First-principles data

HSE06 on r2SCAN geometries run on amorphous oxide of In and Ga in the atomic ratio 1:1, O atom (bonded to 1 In and 2 Ga; to 2 In and 2 Ga without the defect; 4.00 Å from the defect) at interstitial H (charge -1; as a hydroxyl; nearest metals Ga at 2.6 Å, In at 2.7 Å, In at 2.9 Å, In at 2.9 Å and Ga at 2.9 Å) (remark: such values missed their lab check; a learned potential made the glass; metals trap two of the electrons, and in HSE06 such forms are almost never as stable as charge +1) finished: electric quadrupole coupling constant C_Q of the O-17 nucleus = 4.19 MHz
LAK on r2SCAN geometries run on amorphous oxide of In and Ga in the atomic ratio 1:5, In atom (bonded to 5 O; to 4 O without the defect; 3.26 Å from the defect) at an O vacancy (charge +2; the missing O was bonded to 1 In and 2 Ga; nearest metals In at 1.9 Å, Ga at 2.0 Å, Ga at 2.6 Å, Ga at 2.7 Å and In at 3.3 Å) (remark: such values missed their lab check, which had only other elements; a learned potential made the glass; includes a lasting rearrangement of the glass) finished: ¹¹⁵In NQCC (C_Q) = -239 MHz
HSE06 on r2SCAN geometries run on amorphous mixed oxide of indium, gallium and zinc in the atomic proportions 1:3:6, Zn atom (bonded to 5 O; 3.84 Å from the defect) at an O vacancy with one H 2.3 Å away (charge -1; as H on metal; the missing O was bonded to 1 Ga and 3 Zn; the metals nearest to the vacant site are Ga at 1.5 Å, Zn at 1.7 Å, Zn at 1.7 Å, Zn at 2.6 Å and In at 3.4 Å) (remark: such values missed their lab check; a learned potential made the glass; metals trap two of the electrons, and in HSE06 such forms are almost never as stable as charge +1) finished: ⁶⁷Zn quadrupole coupling constant (C_Q) = -7.4 MHz
r2SCAN ΔSCF on HSE06 geometries run on a-HfO2/a-In2O3 stack, In atom (bonded to 4 O at 2.02 to 2.34 Å and 1 N at 2.17 Å; bonded to the added N; 2.2 Å into the amorphous In2O3 from the interface) at an O vacancy with 2 N in place of 2 O beside it (charge +3; spin moment 1 μB; 1.0 Å into the amorphous In2O3 from the interface) in a stack (remark: atoms' shifts narrowly missed their lab check; one small model of the interface; the mean of any spin-split line; includes a wider rearrangement of the stack; an unsure alignment; atoms move off their sites; the defect has rebonded away from its first site) finished: defect-induced shift in the In 3d binding energy of the same atom = 0.34 eV
ωB97M-V/C-PCM//B3LYP-D4 run on hydrolytic breaking of the Si-Si bond by aqueous acid (H3O⁺) in silicon modeled as the cluster SiH(SiH3)F-SiH3, with 3 extra explicit water molecules and 1 M etchant, via an associative route (remark: this method missed its lab check; no saddle was found, so a constrained structure stands in for it; probably too high, as the hydronium must stay beside the bond) finished: Gibbs free energy change at 25 °C from the separated reactants to transition state 1 (Si-O bond-forming step) = 87.8 kJ/mol
r2SCAN run on H interstitial in amorphous In-Ga-Sn-O (In:Ga:Sn = 4:1:1), +1 charge, hydroxyl H on an O linked to Ga at 2.04 Å and In at 2.33, 2.38 Å, next O at 1.7 Å from H (remark: a learned potential made the glass; this method's wavenumbers just missed their lab check) finished: harmonic O-H stretching frequency = 3018 cm-1, O–H bond length = 1.001 angstrom, Bader atomic charge of H = 0.62 e
HSE06 on r2SCAN geometries run on amorphous In-Ga-Zn oxide (In:Ga:Zn = 3:2:1), Ga atom (bonded to 5 O; 2.56 Å from the defect) at interstitial H (charge -1; as a hydroxyl; nearest metals Ga at 2.6 Å, In at 2.7 Å, In at 2.8 Å, In at 3.0 Å and In at 3.4 Å) (remark: such values missed their lab check; a learned potential made the glass; it may ionize in a larger cell; metals trap two of the electrons, and in HSE06 such forms are almost never as stable as charge +1) finished: ⁷¹Ga QCC (C_Q) = -28.4 MHz
LDA run on Hf0.75Zr0.25O2:Gd (Pca2₁, 12.5% cation-site substitution, 3.12% of O sites vacant for charge balance), at zero stress, single quasirandom Hf21Zr7Gd4O62 supercell without domain walls, tensor axes: 1 long axis, 3 along P (P = 0 in fluorite) (remark: not checked against measurements) finished: piezoelectric coefficient e33 = -0.92 C m⁻², piezoelectric coefficient e31 = 0.05 C m⁻², piezoelectric coefficient e32 = -1.02 C m⁻², piezoelectric coefficient e15 = 0.25 C m⁻², piezoelectric coefficient e24 = 0.81 C m⁻²
optB88-vdW//rev-vdW-DF2 run on reaction Al(EtCp)(CH3)2* → Al(CH3)2* + (EtCp)* on Al-terminated Ni2Al3(10-11) (remark: the same calculation in rev-vdW-DF2 missed its lab check; an adsorbate's ring lies on the surface, and has nearly left its metal) finished: reaction barrier measured from the adsorbed reactant = 0.22 eV
r2SCAN run on interstitial C atom close to the interface between Al2O3 and 4H-SiC(0001), 3.6 Å into the 4H-SiC from interface 2, the C face, (000-1), of 4H-SiC against Al2O3, bonded to 1 C + 3 Si at charge +2, bonded to 1 C + 3 Si at charge -2 (remark: one site in one model; not converged with the cell's size; the same calculation in HSE06 missed its lab check) finished: +2/0 CTL referenced to the 4H-SiC VBM = 0.69 eV, 0/-1 CTL referenced to the 4H-SiC VBM = 1.51 eV
HSE06-D3(BJ)//r2SCAN+rVV10 run on amorphous SiO2 with 4.1 OH per nm², etch step (*O)3SiF + CF2(g) → (*O)2SiF-CF2-*O (CF2 inserting into the Si-O back bond), at a site with one Si that starts bonded to F at 1.58, O at 1.60, O at 1.61 and O at 1.63 Å, whose 1.60 Å bond breaks, 1.45 nm² cell (remark: one patch of a glass that a learned potential made; one site of one small amorphous model; the reference surface relaxed to a lower form; the surface is metastable, as it has a lower form) finished: calculated pre-reaction bandgap of the thin slab with surface states = 7.36 eV, vacuum-aligned HOMO level of the starting slab = -9.27 eV, slab LUMO energy vs. vacuum before the reaction step = -1.91 eV, calculated band gap of the thin slab at the transition state, including surface states = 5.80 eV, calculated E_g of the thin slab with adsorbed products, surface states included = 7.33 eV
ωB97M-V/SMD//B3LYP-D4 run on oxidation of the Si–Ge bond in the SiGe cluster model SiH3-GeH3 by ClO⁻ in water, one-step oxidation pathway at c_etchant = 1 M, model with 3 additional explicit H₂O (remark: this method missed its lab check) finished: ΔE_elec of the reactant complex vs. separated reactants = -21.9 kJ/mol, electronic energy of the transition state relative to the separated reactants (Si-O forms, Ge-O forms, Si-Ge breaks and O-Cl breaks) = -1.5 kJ/mol, electronic energy of the product complex relative to the isolated reactants = -450.1 kJ/mol